hybrid DFT (HSE06) gives orthorhombic LaScO3 in Pnma (remark: without LO-TO splitting) a top optical phonon of 673 cm⁻¹.
r²SCAN+rVV10 predicts that AgMg2GaTe4 in I-42m (remark: without LO-TO splitting) has a top optical phonon of 264 cm⁻¹.